{"formula": "regular Si-Si bond with added H and Cl near the interface of Si4O5N2 on Si(001)", "case": "located in Si, interface 1 at a distance of 1.0 Å", "xc": "HSE06", "remark": "one site in one model; one charge is only metastable; the defect moves or rebonds away from this site; its rebonding leaves an atom further out short of a bond; this method missed its lab check", "transition level above valence band of Si (0/-1) [eV]": 2.13}
{"formula": "interstitial H near the interface of SiO2 on Si(110)", "case": "1.3 Å into the amorphous SiO2 from interface 1, bonded to 2 Si at charge +1, bonded to 1 Si at charge -1", "xc": "TASK", "remark": "one site in one model; a metastable level in HSE06; its rebonding leaves an atom further out short of a bond; the same calculation in HSE06 missed its lab check", "transition level above valence band of Si (0/-1) [eV]": 0.44}
{"formula": "H-decorated V_Si near the HfO₂/Si(001) interface", "case": "3.1 Å inside the Si from interface 1, where its top (001) surface meets HfO₂", "xc": "TASK", "remark": "one site in one model; the passivant doesn't stay bonded at the defect; includes a wider rearrangement of the stack; the defect moves or rebonds away from this site; its depth differs with its charge; the same calculation in HSE06 missed its lab check", "transition level above valence band of Si (+2/+1) [eV]": 0.58, "transition level above valence band of Si (+2/0) [eV]": 0.37, "transition level above valence band of Si (+1/-1) [eV]": 0.39}
{"formula": "Si vacancy defect near the (001) Si/Si₃N₄ interface", "case": "9.3 Å into the Si from interface 1, Si coordination 4", "xc": "TASK", "remark": "one site in one model; one charge is only metastable; the same calculation in HSE06 missed its lab check", "transition level above valence band of Si (+2/+1) [eV]": -0.40}
{"formula": "interstitial O near the interface of HfO2/SiO2 on Si(110)", "case": "1.1 Å into the amorphous SiO2 from interface 1, the upper (110) face of Si against SiO2, bonded to 2 Si at charge 0, bonded to 2 Si at charge -2", "xc": "TASK", "remark": "one site in one model; a metastable level in HSE06; its rebonding leaves an atom further out short of a bond; the same calculation in HSE06 missed its lab check", "transition level above valence band of Si (-1/-2) [eV]": 0.34}
{"formula": "interstitial H near the interface of ZrO2/SiO2 on Si(001)", "case": "1.0 Å into the amorphous ZrO2 from interface 3, the second interface of SiO2 with ZrO2, bonded to 1 O at charge +1, bonded to 2 Zr at charge -1", "xc": "TASK", "remark": "one site in one model; not converged with the cell's size; its depth differs with its charge; the same calculation in HSE06 missed its lab check", "transition level above valence band of Si (+1/-1) [eV]": 0.09}
{"formula": "H_i in the interfacial region of Al₂O₃ on Si(001)", "case": "0.2 Å into the amorphous Al2O3 from interface 1, the upper (001) face of Si against Al2O3, bonded to 1 O at charge +1, bonded to 1 Si at charge -1", "xc": "TASK", "remark": "one site in one model; includes a wider rearrangement of the stack; not converged with the cell's size; its depth differs with its charge; the same calculation in HSE06 missed its lab check", "transition level above valence band of Si (+1/-1) [eV]": 0.36}
{"formula": "N vacancy with added F near the Si₂N₂O/Si(001) interface", "case": "located in Si, interface 1 at a distance of 0.2 Å", "xc": "HSE06", "remark": "one site in one model; a metastable level; this method missed its lab check", "transition level above valence band of Si (+2/+1) [eV]": 0.10, "transition level above valence band of Si (+1/0) [eV]": 0.00}
{"formula": "an O vacancy near the interface of Hf0.5Zr0.5O2/SiO2 on Si(001)", "case": "2.1 Å into the amorphous SiO2 from interface 2, the first interface of SiO2 with Hf0.5Zr0.5O2, at a site bonded to 2 Si", "xc": "HSE06", "remark": "one site in one model; one charge is only metastable; includes a wider rearrangement of the stack; this method missed its lab check", "transition level above valence band of Si (+2/0) [eV]": -0.09, "transition level below conduction band of Si (+2/0) [eV]": 1.21, "transition level above valence band of amorphous SiO2 (+2/0) [eV]": 3.55, "transition level below conduction band of amorphous SiO2 (+2/0) [eV]": 3.92, "transition level above valence band of amorphous Hf0.5Zr0.5O2 (+2/0) [eV]": 3.02, "transition level below conduction band of amorphous Hf0.5Zr0.5O2 (+2/0) [eV]": 2.29}